| compound | case | functional | remark | result |
|---|---|---|---|---|
| wurtzite AlN with Li on 4.17% of the cation sites and Si on 8.33% of the cation sites | stress-free, one quasi-random Al42Si4Li2N48 cell, lowest unconstrained path found for polarization reversal in 48 formula units | r²SCAN+rVV10 | not checked against measurements | switching barrier 85.4 meV per formula unit |
| yttrium-doped HfO2 in the polar Pca2_1 phase, Y on 12.5% of cation sites with compensating V_O on 3.12% of O sites | (111) film at -2% biaxial strain, one quasi-random Hf28Y4O62 cell, lowest unconstrained path found for polarization reversal in 32 formula units | DFT (r2SCAN) | not checked against measurements | switching barrier 56.2 meV per formula unit |
| wurtzite AlN co-doped with Ca (16.7% of cation sites) and Si (16.7% of cation sites) | (0001) film at +3% biaxial strain, one quasi-random Al32Ca8Si8N48 cell, uniform polarization reversal through the layered hexagonal structure | HSE06 on r²SCAN+rVV10 geometries | not checked against measurements | switching barrier 313.9 meV per formula unit |
| polar orthorhombic (Pca21) Hf0.5Zr0.5O2 with S on 1.56% of the anion sites | stress-free, one quasi-random Hf16Zr16O63S cell, lowest unconstrained path found for polarization reversal in 32 formula units | DFT (PBEsol) | not checked against measurements | switching barrier 41.8 meV per formula unit |
| wurtzite AlN with Mg on 8.33% of the cation sites and Hf on 8.33% of the cation sites | (0001) film at -3% biaxial strain, one quasi-random Al40Mg4Hf4N48 cell, lowest unconstrained path found for polarization reversal in 48 formula units | DFT (PBEsol) | not checked against measurements | switching barrier 92.1 meV per formula unit |
| polar orthorhombic (Pca21) ZrO2 with Sc on 3.12% of the cation sites and V on 3.12% of the cation sites | stress-free, one quasi-random Zr30ScVO64 cell, uniform polarization reversal with the polar and spacer layers swapping roles | DFT (PBEsol) | not checked against measurements | switching barrier 29.5 meV per formula unit; energy of the reversed state relative to the start, with the dopants left in place -0.8 meV per formula unit; spontaneous polarization (half the charge switched along c) 50.1 μC/cm² |
| Ce-substituted Pca2₁ Hf0.5Zr0.5O2, 12.5% of cation sites | (111) film at -2% biaxial strain, one quasi-random Hf14Zr14Ce4O64 cell, uniform polarization reversal through the tetragonal structure | DFT (PBEsol) | not checked against measurements | switching barrier 35.4 meV per formula unit; energy of the reversed state relative to the start, with the dopants left in place 12.2 meV per formula unit; spontaneous polarization (half the charge switched along c) 51.5 μC/cm² |
| cation-codoped polar orthorhombic ZrO2 containing Sr (3.12% of cation sites) and Mo (3.12% of cation sites) | stress-free, one quasi-random Zr30SrMoO64 cell, lowest unconstrained path found for polarization reversal in 32 formula units | HSE06 on r²SCAN+rVV10 geometries | not checked against measurements | switching barrier 8.5 meV per formula unit |
| calcium-doped HfO2 in the polar Pca2_1 phase, Ca on 6.25% of cation sites with compensating V_O on 3.12% of O sites | (001) film at 0% biaxial strain, one quasi-random Hf30Ca2O62 cell, uniform polarization reversal with the polar and spacer layers swapping roles | HSE06 on r²SCAN+rVV10 geometries | not checked against measurements | switching barrier 66.8 meV per formula unit |
| wurtzite AlN co-doped with Li (12.5% of cation sites) and P (12.5% of cation sites) | stress-free, one quasi-random Al36Li6P6N48 cell, uniform polarization reversal through the layered hexagonal structure | HSE06 on r²SCAN+rVV10 geometries | not checked against measurements | switching barrier 147.8 meV per formula unit |
| wurtzite Al0.75Sc0.25N with Mg on 2.08% of the cation sites and Zr on 2.08% of the cation sites | stress-free, one quasi-random Al34Sc12ZrMgN48 cell, lowest unconstrained path found for polarization reversal in 48 formula units | r²SCAN+rVV10 | not checked against measurements | switching barrier 73.8 meV per formula unit |
| polar orthorhombic (space group No. 29) HfO2 with Sr on 3.12% of cation sites, compensating V_O on 1.56% and uncompensated V_O on 3.12% of O sites | stress-free, one quasi-random Hf31SrO61 cell, lowest unconstrained path found for polarization reversal in 32 formula units | HSE06 on r²SCAN+rVV10 geometries | not checked against measurements; may be too high; the saddle is unconfirmed; a path that begins at a vacancy wasn't tried | switching barrier 55.1 meV per formula unit |
| magnesium-doped Hf0.25Zr0.75O2 in the polar Pca2_1 phase, Mg on 3.12% of cation sites with compensating V_O on 1.56% of O sites | stress-free, one quasi-random Zr24Hf7MgO63 cell, uniform polarization reversal through the tetragonal structure | r²SCAN+rVV10 | not checked against measurements | switching barrier 37.7 meV per formula unit; energy of the reversed state relative to the start, with the dopants left in place 9.7 meV per formula unit; spontaneous polarization (half the charge switched along c) 49.4 μC/cm² |
| cation-codoped polar orthorhombic Hf0.5Zr0.5O2 containing Zn (3.12% of cation sites) and W (3.12% of cation sites) | stress-free, one quasi-random Hf15Zr15ZnWO64 cell, uniform polarization reversal with oxygen crossing the cation planes, through Pbcm | HSE06 on r²SCAN+rVV10 geometries | not checked against measurements | switching barrier 176.1 meV per formula unit |
| polar orthorhombic (Pca21) ZrO2 with Al on 6.25% of the cation sites and compensating vacancies on 1.56% of the O sites, with the dopants filling adjacent cation planes in turn, normal to the polar phase's c axis | stress-free, Zr30Al2O63 cell, lowest unconstrained path found for polarization reversal in 32 formula units | HSE06 on r²SCAN+rVV10 geometries | not checked against measurements | switching barrier 26.7 meV per formula unit |
| tin-doped wurtzite ZnO (4.17% of the cation sites) with 4.17% compensating cation vacancies | stress-free, one quasi-random Zn44Sn2O48 cell, lowest unconstrained path found for polarization reversal in 48 formula units | r²SCAN+rVV10 | not checked against measurements | switching barrier 52.5 meV per formula unit |
| cation-codoped polar orthorhombic ZrO2 containing Sr (3.12% of cation sites) and W (3.12% of cation sites) | stress-free, one quasi-random Zr30SrWO64 cell, uniform polarization reversal with oxygen crossing the cation planes, through Pbcm | r²SCAN+rVV10 | not checked against measurements | switching barrier 126.0 meV per formula unit; energy of the reversed state relative to the start, with the dopants left in place 0.6 meV per formula unit; spontaneous polarization (half the charge switched along c) 67.1 μC/cm² |
| cation-codoped polar orthorhombic ZrO2 containing Sr (6.25% of cation sites) and Nb (12.5% of cation sites) | stress-free, one quasi-random Zr26Nb4Sr2O64 cell, uniform polarization reversal with the polar and spacer layers swapping roles | DFT (PBEsol) | not checked against measurements | switching barrier 30.9 meV per formula unit; energy of the reversed state relative to the start, with the dopants left in place 4.8 meV per formula unit; spontaneous polarization (half the charge switched along c) 49.8 μC/cm² |
| cation-codoped polar orthorhombic Hf0.5Zr0.5O2 containing Sr (6.25% of cation sites) and W (6.25% of cation sites) | stress-free, one quasi-random Hf14Zr14Sr2W2O64 cell, uniform polarization reversal with the polar and spacer layers swapping roles | DFT (r2SCAN) | not checked against measurements | switching barrier 24.5 meV per formula unit; energy of the reversed state relative to the start, with the dopants left in place -7.0 meV per formula unit; spontaneous polarization (half the charge switched along c) 49.6 μC/cm² |
| polar orthorhombic (Pca21) HfO2 with Sr on 6.25% of the cation sites and Ta on 12.5% of the cation sites | stress-free, one quasi-random Hf26Ta4Sr2O64 cell, uniform polarization reversal with oxygen crossing the cation planes, through Pbcm | HSE06 on r²SCAN+rVV10 geometries | not checked against measurements | switching barrier 176.7 meV per formula unit |
| ZrO2 (Pca2₁) | (011) film at -3% biaxial strain, uniform polarization reversal through the tetragonal structure | DFT (LDA) | not checked against measurements | switching barrier 24.2 meV per formula unit; spontaneous polarization (half the charge switched along c) 60.8 μC/cm² |
| cation-codoped polar orthorhombic ZrO2 containing Si (3.12% of cation sites) and Ce (3.12% of cation sites) | stress-free, one quasi-random Zr30SiCeO64 cell, lowest unconstrained path found for polarization reversal in 32 formula units | HSE06 on r²SCAN+rVV10 geometries | not checked against measurements; the path passes a structure below both polar states; its saddle is one of uniform reversal | switching barrier 0.4 meV per formula unit |
| polar o-phase ZrO2 (Pca21, No. 29) with anion-site fractions of 3.12% N and 3.12% Cl | stress-free, Zr32O60N2Cl2 cell, uniform polarization reversal through the tetragonal structure | DFT (r2SCAN) | not checked against measurements | switching barrier 73.5 meV per formula unit; energy of the reversed state relative to the start, with the dopants left in place 7.4 meV per formula unit; spontaneous polarization (half the charge switched along c) 49.4 μC/cm² |
| hafnium-doped wurtzite Zn0.67Mg0.33O (4.17% of the cation sites) with 4.17% compensating cation vacancies | stress-free, one quasi-random Zn28Mg16Hf2O48 cell, uniform polarization reversal through the layered hexagonal structure | HSE06 on r²SCAN+rVV10 geometries | not checked against measurements | switching barrier 27.9 meV per formula unit |
| wurtzite GaN with Dy on 4.17% of the cation sites | stress-free, one quasi-random Ga46Dy2N48 cell, lowest unconstrained path found for polarization reversal in 48 formula units | DFT (PBEsol) | not checked against measurements | switching barrier 105.4 meV per formula unit |
| Pca21-phase ZrO2 doped with 3.12% Y and 3.12% Gd (cation-site basis) and containing 1.56% compensating O vacancies (O-site basis) | stress-free, one quasi-random Zr30YGdO63 cell, uniform polarization reversal with the polar and spacer layers swapping roles | DFT (PBEsol) | not checked against measurements | switching barrier 32.3 meV per formula unit; energy of the reversed state relative to the start, with the dopants left in place 16.3 meV per formula unit; spontaneous polarization (half the charge switched along c) 48.0 μC/cm² |
| wurtzite GaN co-doped with Be (16.7% of cation sites) and Hf (16.7% of cation sites) | stress-free, one quasi-random Ga32Be8Hf8N48 cell, lowest unconstrained path found for polarization reversal in 48 formula units | DFT (LDA) | not checked against measurements | switching barrier 74.7 meV per formula unit |
| wurtzite Al0.67Sc0.33N with Si on 8.33% of the cation sites and C on 8.33% of the anion sites | stress-free, one quasi-random Al28Sc16Si4C4N44 cell, uniform polarization reversal through the layered hexagonal structure | HSE06 on r²SCAN+rVV10 geometries | not checked against measurements | switching barrier 145.9 meV per formula unit |
| scandium-doped HfO2 in the polar Pca2_1 phase, Sc on 6.25% of cation sites with compensating V_O on 1.56% of O sites | (001) film at 0% biaxial strain, one quasi-random Hf30Sc2O63 cell, uniform polarization reversal with the polar and spacer layers swapping roles | HSE06 on r²SCAN+rVV10 geometries | not checked against measurements | switching barrier 64.9 meV per formula unit |
| wurtzite GaN with Gd on 33.3% of the cation sites | (0001) film at 0% biaxial strain, one quasi-random Ga32Gd16N48 cell, lowest unconstrained path found for polarization reversal in 48 formula units | r²SCAN+rVV10 | not checked against measurements | switching barrier 49.7 meV per formula unit |
| polar orthorhombic (Pca21) ZrO2 with La on 6.25% of the cation sites and Ta on 6.25% of the cation sites | (001) film at +2% biaxial strain, one quasi-random Zr28La2Ta2O64 cell, uniform polarization reversal with oxygen crossing the cation planes, through Pbcm | DFT (r2SCAN) | not checked against measurements | switching barrier 157.9 meV per formula unit; energy of the reversed state relative to the start, with the dopants left in place -1.3 meV per formula unit; spontaneous polarization (half the charge switched along c) 76.4 μC/cm² |
| wurtzite GaN co-doped with Mg (25% of cation sites) and Mo (8.33% of cation sites) | stress-free, one quasi-random Ga32Mg12Mo4N48 cell, uniform polarization reversal through the layered hexagonal structure | r²SCAN+rVV10 | not checked against measurements; an electronic state is unsure; a structure has almost no gap, so the k-mesh may be too coarse | switching barrier 254.8 meV per formula unit; energy of the reversed state relative to the start, with the dopants left in place 18.3 meV per formula unit |